- F$_{6}$Na$_{3}$Ni (space group P2$_{1}$/c): r2SCAN meta-GGA G 27 GPa, elastic modulus (E) 69 GPa
- Ag$_{2}$RbS$_{4}$Sb (space group P3$_{2}$21): r²SCAN+rVV10 G 14 GPa, elastic modulus (E) 38 GPa
- CuDyGe (space group P6$_{3}$mc): r2SCAN meta-GGA G 56 GPa, elastic modulus (E) 140 GPa
- As$_{2}$STe$_{2}$ (space group R$\bar{3}$m): DFT-LDA G 29 GPa, elastic modulus (E) 70 GPa
- α-NaO$_{2}$V: r2SCAN meta-GGA G 85 GPa, elastic modulus (E) 208 GPa
- Co$_{3}$Fe$_{2}$Ga (space group P$\bar{3}$m1): r2SCAN meta-GGA G 113 GPa, elastic modulus (E) 286 GPa
- P$_{2}$Sc$_{3}$ (space group Pnma): r²SCAN+rVV10 G 65 GPa, elastic modulus (E) 162 GPa
- GeMoZr (space group Pnma): r²SCAN+rVV10 G 99 GPa, elastic modulus (E) 252 GPa
- cubic Cl$_{6}$Cs$_{2}$NaSb: r²SCAN+rVV10 G 13 GPa, elastic modulus (E) 34 GPa
- HfNb5C4 (space group C2/m): r2SCAN meta-GGA G 116 GPa, elastic modulus (E) 298 GPa
- GaH$_{4}$KO$_{14}$P$_{4}$ (space group P$\bar{1}$): r²SCAN+rVV10 G 27 GPa, elastic modulus (E) 68 GPa
- Ga2AlAsTe3 (space group P1): r2SCAN meta-GGA G 25 GPa, elastic modulus (E) 61 GPa